Computed values

## Cd3Hg2SeTe4(100) surface in Imm2, No. 44, 6.8 Å thick film
PBEsol+D3(BJ) results
ionization energy: 5.1 eV